formula  system  functional  remark  doping energy per In atom, bixbyite In$_{2}$O$_{3}$ source and m-ZrO$_{2}$ sink [eV per In]
a free-standing (001) film of 6 cation layers cut from polar orthorhombic (Pca21) ZrO2  polar axis c, 1×2 cell, with 2 × (OH⁻ added on the positive face and H⁺ added on the negative face), doped with 2 In for Zr and 1 O vacancy per 53 Å² cell, dopants in the middle layers  r²SCAN+rVV10  not checked against measurements; includes a rearrangement of a face  0.260